1. sliding vdW homobilayer of InSe (0° twist, initial stacking AbbA BccB, final stacking AbbA CaaC), out-of-plane pressure of 0.5 GPa, stacking labeled bottom to top, anions in uppercase: rev-vdW-DF2 (remark: not checked against measurements) lattice constant (fixed at the lone layer's) 4.035 Å, change in the electrostatic potential step (vacuum above minus below) 21.8 mV, switchable 2D polarization (half the magnitude of the change in the vertical dipole per area) 0.097 pC/m, 2D elastic constant C11 of one layer 51.9 N/m, 2D elastic constant C12 of one layer 13.9 N/m
2. 3-layer stack of WSi2N4 in AbBcBbA CaAbAaC AcCbCcA stacking, stacking listed bottom to top, anions in uppercase: optB86b-vdW (remark: not checked against measurements) lattice constant (fixed at the lone layer's) 2.908 Å, interlayer binding energy (per interface) 28.77 meV/Å², electrostatic potential step (vacuum above minus below) -141.0 mV, out-of-plane 2D polarization (positive upward) -1.248 pC/m
3. a stack of α-In2Se3 (fourfold side down), α-In2Se3 (fourfold side up) and α-In2Se3 (fourfold side down) (bottom to top) in AbBcA BaCcB CaAbC stacking, sites lettered from the bottom, anions in capitals: rev-vdW-DF2 (remark: not checked against measurements) lattice constant (fixed at the lone layer's) 4.057 Å, interlayer binding energy (per interface) 16.49 meV/Å², electrostatic potential step (vacuum above minus below) -1143.7 mV, out-of-plane 2D polarization (positive upward) -10.127 pC/m
4. 5-layer stack of MoS2 in AbA BcB CbC BaB AcA stacking, stacking listed bottom to top, anions in uppercase: DFT (LDA) (remark: not checked against measurements) lattice constant (fixed at the lone layer's) 3.120 Å, electrostatic potential step (vacuum above minus below) -250.3 mV, out-of-plane 2D polarization (positive upward) -2.216 pC/m
5. parallel-stacked heterobilayer of SnS2 on GaSe sliding from the AbbA BcA to the AbbA CaB configuration, stacking listed bottom to top, anions in uppercase, layers strained to a common in-plane lattice constant: optB86b-vdW (remark: not checked against measurements) lattice constant 3.721 Å, change in the electrostatic potential step (vacuum above minus below) 87.0 mV, switchable 2D polarization (half the magnitude of the change in the vertical dipole per area) 0.385 pC/m
6. a parallel bilayer of BN sliding from Ab Bc to Ab Ca stacking, under a vertical pressure of 0.5 GPa, sites lettered from the bottom, anions in capitals: r2SCAN+rVV10 (remark: not checked against measurements) lattice constant (fixed at the lone layer's) 2.498 Å, change in the electrostatic potential step (vacuum above minus below) -258.7 mV, switchable 2D polarization (half the magnitude of the change in the vertical dipole per area) 1.145 pC/m, sliding barrier 5.17 meV per unit cell, sliding barrier per area 0.957 meV/Å², peak interlayer shear stress 330 MPa
7. bilayer of WSSe (Se-W-S from the bottom) on MoSSe (S-Mo-Se from the bottom) sliding from AbA BcB to AbA CaC stacking, stacking listed bottom to top, anions in uppercase, layers strained to a common in-plane lattice constant: optB86b-vdW (remark: not checked against measurements) lattice constant 3.229 Å, change in the electrostatic potential step (vacuum above minus below) 74.0 mV, switchable 2D polarization (half the magnitude of the change in the vertical dipole per area) 0.328 pC/m
8. a 5-layer stack of WSe2 in AbA BcB CbC BcB AbA stacking, sites lettered from the bottom, anions in capitals: rev-vdW-DF2 (remark: not checked against measurements) lattice constant (fixed at the lone layer's) 3.299 Å, interlayer binding energy (per interface) 22.79 meV/Å², electrostatic potential step (vacuum above minus below) 0.0 mV, out-of-plane 2D polarization (positive upward) 0.000 pC/m
9. stack of MoS2, MoS2 and WS2 (bottom to top) in AbA BcB AbA stacking, stacking listed bottom to top, anions in uppercase, layers strained to a common in-plane lattice constant: DFT (LDA) (remark: not checked against measurements) lattice constant 3.124 Å, electrostatic potential step (vacuum above minus below) 38.8 mV, out-of-plane 2D polarization (positive upward) 0.344 pC/m
10. parallel bilayer of CdI2-type ZnCl2 on H-MoTe2 sliding from AbA BcA to AbA CaB stacking, stacking listed bottom to top, anions in uppercase, layers strained to a common in-plane lattice constant: DFT (LDA) (remark: not checked against measurements) lattice constant 3.465 Å, change in the electrostatic potential step (vacuum above minus below) 34.0 mV, switchable 2D polarization (half the magnitude of the change in the vertical dipole per area) 0.150 pC/m, sliding barrier (out of AbA BcA stacking) 17.84 meV per unit cell, sliding barrier per area (out of AbA BcA stacking) 1.716 meV/Å², sliding barrier (out of AbA CaB stacking) 3.63 meV per unit cell
11. α-In2Se3-like monolayer Ga2Se3, -2% in-plane biaxial strain, relaxed starting from a polar phase, metal coordination number 4 in the lower sublayer and 6 in the upper: DFT (PBEsol) (remark: not checked against measurements) lattice constant 3.696 Å, thickness between its outer atomic planes 6.37 Å, height of the middle anion above the metals' mean 0.368 Å, out-of-plane 2D polarization (positive upward) -10.77 pC/m, electrostatic potential step (vacuum above minus below) -1.217 V, mean in-plane 2D stress (positive if tensile) -2.77 N/m
12. a 3-layer stack of WS2 in AbA BcB CaC stacking, sites lettered from the bottom, anions in capitals: optB86b-vdW (remark: not checked against measurements) lattice constant (fixed at the lone layer's) 3.168 Å, interlayer binding energy (per interface) 24.99 meV/Å², electrostatic potential step (vacuum above minus below) -114.3 mV, out-of-plane 2D polarization (positive upward) -1.012 pC/m
13. a 3-layer stack of GaS in AbbA CaaC AccA stacking, sites lettered from the bottom, anions in capitals: optB86b-vdW (remark: not checked against measurements) lattice constant (fixed at the lone layer's) 3.592 Å, interlayer binding energy (per interface) 19.17 meV/Å², electrostatic potential step (vacuum above minus below) 15.7 mV, out-of-plane 2D polarization (positive upward) 0.139 pC/m
14. antiparallel bilayer of PtS2 on H-MoTe2 sliding from AbA BaC to AbA CbA stacking, stacking listed bottom to top, anions in uppercase, layers strained to a common in-plane lattice constant: optB86b-vdW (remark: not checked against measurements) lattice constant 3.531 Å, change in the electrostatic potential step (vacuum above minus below) -68.7 mV, switchable 2D polarization (half the magnitude of the change in the vertical dipole per area) 0.304 pC/m
15. a bilayer of WSSe (Se-W-S from the bottom) on WSe2 sliding from AbA BaB to AbA CbC stacking, sites lettered from the bottom, anions in capitals, strained to a common lattice: optB86b-vdW (remark: not checked against measurements) lattice constant 3.262 Å, change in the electrostatic potential step (vacuum above minus below) 6.8 mV, switchable 2D polarization (half the magnitude of the change in the vertical dipole per area) 0.030 pC/m
16. a parallel bilayer of SnSe2 on GaSe sliding from AbbA BcA to AbbA CaB stacking, sites lettered from the bottom, anions in capitals, strained to a common lattice: DFT (LDA) (remark: not checked against measurements) lattice constant 3.736 Å, change in the electrostatic potential step (vacuum above minus below) 93.2 mV, switchable 2D polarization (half the magnitude of the change in the vertical dipole per area) 0.413 pC/m, sliding barrier (out of AbbA BcA stacking) 20.49 meV per unit cell, sliding barrier per area (out of AbbA BcA stacking) 1.695 meV/Å², sliding barrier (out of AbbA CaB stacking) 11.77 meV per unit cell
17. bilayer of α-In2Se3-type In2S3 (fourfold side down) on α-In2Se3-type In2S3 (fourfold side up) sliding from AcBbA BcCaB to AcBbA CaAbC stacking, stacking listed bottom to top, anions in uppercase: optB86b-vdW (remark: not checked against measurements; a layer's own planes slip at some shifts, so it may keep its form only by symmetry) lattice constant (fixed at the lone layer's) 3.882 Å, change in the electrostatic potential step (vacuum above minus below) -21.8 mV, switchable 2D polarization (half the magnitude of the change in the vertical dipole per area) 0.097 pC/m
18. parallel bilayer of MgCl2 on H-MoTe2 sliding from AbA BcA to AbA CaB stacking, stacking listed bottom to top, anions in uppercase, layers strained to a common in-plane lattice constant: optB86b-vdW (remark: not checked against measurements) lattice constant 3.553 Å, change in the electrostatic potential step (vacuum above minus below) 0.1 mV, switchable 2D polarization (half the magnitude of the change in the vertical dipole per area) 0.000 pC/m
19. parallel bilayer of SnSe2 sliding from AbC AbC to AbC BcA stacking, stacking listed bottom to top, anions in uppercase: r2SCAN+rVV10 lattice constant (fixed at the lone layer's) 3.816 Å
20. bilayer of α-In2Se3-type Ga2S3 (fourfold side up) on α-In2Se3-type Ga2S3 (fourfold side down) sliding from AbBcA BcAaB to AbBcA CaBbC stacking, stacking listed bottom to top, anions in uppercase: r2SCAN+rVV10 (remark: not checked against measurements) lattice constant (fixed at the lone layer's) 3.593 Å, magnitude of the electrostatic potential step across a lone α-In2Se3-type Ga2S3 layer on this lattice 1.596 V, interlayer binding energy (in AbBcA BcAaB stacking) 16.88 meV/Å²
21. a CuInP2S6-type monolayer of CuInP2S6, at -1% biaxial strain, relaxed from a polar start, dipole pointing up: r2SCAN+rVV10 (remark: not checked against measurements) lattice constant 6.026 Å, thickness between its outer atomic planes 3.37 Å, out-of-plane 2D polarization (positive upward) 4.260 pC/m, electrostatic potential step (vacuum above minus below) 0.481 V, mean in-plane 2D stress (positive if tensile) -1.07 N/m
22. a stack of MoSe2, WSe2 and MoSe2 (bottom to top) in AbA BcB CaC stacking, sites lettered from the bottom, anions in capitals, strained to a common lattice: rev-vdW-DF2 (remark: not checked against measurements) lattice constant 3.296 Å, interlayer binding energy (per interface) 22.44 meV/Å², electrostatic potential step (vacuum above minus below) -107.4 mV, out-of-plane 2D polarization (positive upward) -0.951 pC/m
23. a parallel bilayer of PtSe2 on ZrS2 sliding from AbC AbC to AbC BcA stacking, sites lettered from the bottom, anions in capitals, strained to a common lattice: r2SCAN+rVV10 (remark: not checked against measurements) lattice constant 3.682 Å, biaxial strain of the ZrS2 layer 0.15 %, biaxial strain of the PtSe2 layer -0.14 %, change in the electrostatic potential step (vacuum above minus below) 50.7 mV, switchable 2D polarization (half the magnitude of the change in the vertical dipole per area) 0.224 pC/m, interlayer binding energy (in AbC AbC stacking) 18.28 meV/Å²
24. antiparallel bilayer of MoSe2 sliding from AbA BaB to AbA CbC stacking, stacking listed bottom to top, anions in uppercase: r2SCAN+rVV10 lattice constant (fixed at the lone layer's) 3.302 Å